DFT results

ordered W0.5Mo0.5Se0.25S0.75Te, 2D sheet; GGA-PBEsol (remark: doubtful: it includes the strain energy of another functional's geometry); formation enthalpy: -0.47 eV/atom
ordered Sn0.5Ge0.5Se0.25S0.5Te0.25 in Pm, No. 6; PET-MAD-S 1.6 (machine-learned potential) (remark: doubtful: it includes the strain energy of another functional's geometry); formation enthalpy: -0.25 eV/atom
HfSnS4 in C2/m; DFT-LDA (remark: doubtful: it includes the strain energy of another functional's geometry); formation enthalpy: -1.04 eV/atom
ordered Sn1.5Ge0.5C in P3m1, No. 156; DFT-LDA (remark: doubtful: it includes the strain energy of another functional's geometry); formation enthalpy: 0.83 eV/atom
NaSrP in P-62m, No. 189; GGA-PBEsol; formation enthalpy: -0.82 eV/atom
Cu3Ga in P63/mmc, No. 194; revPBE+D3(BJ) (remark: doubtful: it includes the strain energy of another functional's geometry); formation enthalpy: -0.11 eV/atom
In3AlGa2Se6, 2D sheet; revTPSS (remark: doubtful: it includes the strain energy of another functional's geometry); formation enthalpy: -0.54 eV/atom
ScGa3O6 in R3, No. 146; GGA-PBEsol; formation enthalpy: -2.28 eV/atom
Y4Bi3Sb in Pm-3m, No. 221; r2SCAN meta-GGA; formation enthalpy: -1.21 eV/atom
thallium bismuth disulfide (TlBiS2) in R-3m, No. 166; GGA-PBEsol; formation enthalpy: -0.43 eV/atom
TaNb2VP4 in Cm, No. 8; GGA-PBEsol; formation enthalpy: -1.02 eV/atom
ZnIn2 in I4/mcm, No. 140; PET-OMat-S (machine-learned potential); formation enthalpy: 0.02 eV/atom
Na2SnO3 in C2/c; PW91 (remark: doubtful: it includes the strain energy of another functional's geometry); formation enthalpy: -1.79 eV/atom [experiment: Na2SnO3 (phase not stated): formation enthalpy = -276 kcal/mol (298 K)]
HfTi2NbO8 in C222, No. 21; SevenNet-0 (machine-learned potential); formation enthalpy: -3.03 eV/atom
HfZr2SnSe8 in C2/m, No. 12; DFT-LDA (remark: doubtful: it includes the strain energy of another functional's geometry); formation enthalpy: -1.11 eV/atom
MgZn2O3 in Imm2, No. 44; LAK (remark: doubtful: it includes the strain energy of another functional's geometry); formation enthalpy: -2.17 eV/atom